wurtz-stannite MgCu$_{2}$SiSe$_{4}$ (+3% biaxial strain in the (010) plane) was studied in HSE, where its calculated direct band gap equals 1.954 eV.
Zr$_{2}$Mn (I4/mmm) was studied in OFR2, where its density of electronic states g(E) within roughly 0.2 eV on either side of the Fermi level equals 1.204 states/eV per atom and its avg. Fermi velocity v$_{F}$ equals 2.681 10⁵ m/s.
Ta$_{2}$MnPt$_{9}$ (P4/mmm) was studied in HSE, where its heat of formation equals -0.82 eV per atom.
Cd$_{2}$HfZrN$_{4}$ (Imma) (Imma order with 46% unlike pairs) was studied in LDA, where its calculated band gap equals 1.22 eV.
Within PBEsol+DMFT, MnN$_{2}$S$_{2}$ (P$\bar{3}$m1) is found to have a largest screened d-shell local moment in the paramagnetic phase of 3.183 Bohr magnetons and a largest instantaneous d-shell moment m$_{inst}$ of 3.414 Bohr magnetons.
Within rVV10, ordered SnTe$_{0.25}$S$_{1.75}$ (P3m1) (remark: doubtful) is found to have an orientationally averaged effective hole mass (harmonic average) of 0.495 m₀.
Ca$_{2}$TiSnPN$_{3}$ (Pm) (on the lattice of Ca2ZrSnPN3) was studied in r²SCAN, where its calculated band gap equals 0.25 eV.
Within HSE, Ni5Al7 (Amm2) is found to have a V/N of 12.9 A^3/atom.
Cs$_{2}$H$_{2}$Te (C2/c) (+2% biaxial strain in the (010) plane, other dimensions held) was studied in HSE, where its calculated band gap equals 3.44 eV.
Within r²SCAN, hafnium diantimonide (Pnma) is found to have a calculated density of 9.805 g/cm^3, a mean nearest-neighbour distance of 2.957 Å, a cell length a of 7.453 Å, a lattice parameter b of 4.015 Å, a c-axis lattice parameter of 9.554 Å and a first-shell ⟨d⟩ at the Sb site of 3.066 Å.
SrYMg4Pd2 (Amm2) was studied in r²SCAN, where its heat of formation equals -0.47 eV per atom.
Hg$_{4}$Ag$_{3}$ (I4/mmm) was studied in PET-OMAD-S (machine-learned potential), where its V/N equals 19.2 A^3/atom.